rhombohedral hafnium zirconium titanium nitride HfZr2Ti5N8 (R3m), carbon on the nitrogen site (site 3 of 8), x_C = 12.5% | hybrid DFT (HSE06) | density of states within about 0.4 eV of the Fermi energy: 0.288 states/eV per atom
monoclinic As3 Mo1 P1 Ta3 (Cm), neutral vacant tantalum site (site 1 of 3), 24-atom host supercell | rev-vdW-DF2 | density of states within about 0.4 eV of the Fermi energy: 0.369 states/eV per atom
NiAs-type TiSe, bismuth on the titanium site, 1 of 18 replaced | DFT-LDA | density of states within about 0.4 eV of the Fermi energy: 0.785 states/eV per atom
SrFe2PAs (I4mm), neutral Fe vacancy, 25-atom cell | MS-B86bl | density of states within about 0.4 eV of the Fermi energy: 0.664 states/eV per atom
tetragonal Al2 Cu1 Fe1 Rh2 Ti2 (P-4m2) | DFT (r2SCAN) | density of states within about 0.4 eV of the Fermi energy: 0.462 states/eV per atom
trigonal calcium nickel zinc antimonide Ca3Ni2Zn2Sb4 (P-3m1), neutral vacant antimony site (4-fold site), 33-atom host supercell | hybrid DFT (HSE06) | density of states within about 0.4 eV of the Fermi energy: 0.369 states/eV per atom
AuCu7 (Fm-3m), neutral Cu-on-Au antisite, 32-atom cell | DFT (PBEsol) | density of states within about 0.4 eV of the Fermi energy: 0.322 states/eV per atom
orthorhombic Hf3TaNi2 intermetallic (Fmm2) | DFT (PBEsol) | density of states within about 0.4 eV of the Fermi energy: 0.991 states/eV per atom
orthorhombic Sr2PdCu3Sn4 intermetallic (C222), calcium on the strontium site, 1 of 6 replaced | DFT (r2SCAN) | density of states within about 0.4 eV of the Fermi energy: 0.421 states/eV per atom
cubic vanadium tin germanide V6SnGe (Pm-3), zinc on the germanium site, 1 of 4 replaced | DFT (r2SCAN) | density of states within about 0.4 eV of the Fermi energy: 1.256 states/eV per atom
tetragonal Ti2TaSn intermetallic (P4/mmm), neutral vacant titanium site, 32-atom host supercell | DFT (r2SCAN) | density of states within about 0.4 eV of the Fermi energy: 0.826 states/eV per atom
trigonal Sc3PtAu2In3 intermetallic (P31m), cadmium on the gold site, 1 of 6 replaced | DFT (PBEsol) | density of states within about 0.4 eV of the Fermi energy: 0.470 states/eV per atom
cubic strontium magnesium nitride Sr3MgN (Pm-3m) | MS-B86bl | density of states within about 0.4 eV of the Fermi energy: 0.770 states/eV per atom
tetragonal tantalum niobium vanadium carbide Ta3NbV2C6 (P4mm), titanium on the vanadium site (site 1 of 2), 1 of 8 replaced | r²SCAN-L | density of states within about 0.4 eV of the Fermi energy: 0.417 states/eV per atom
trigonal C2 Ge4 Si5 Sn1 (P3m1), neutral vacant germanium site (site 3 of 4), 36-atom host supercell | DFT (r2SCAN) | density of states within about 0.4 eV of the Fermi energy: 0.180 states/eV per atom
monoclinic Pt1 S2 Te3 Y6 (C2/m), chlorine on the sulfur site, 1 of 8 replaced | hybrid DFT (HSE06) | density of states within about 0.4 eV of the Fermi energy: 0.320 states/eV per atom